Simulation summary

compound, space group, theory, position of the strongest infrared absorption band [cm^-1], I_IR of the strongest band [km/mol], total IR intensity [km/mol], "ω_LO,max [cm^-1]"
BaMgVF6, P-31c, r2SCAN+U and HSE06, 393, 970, 2066, 529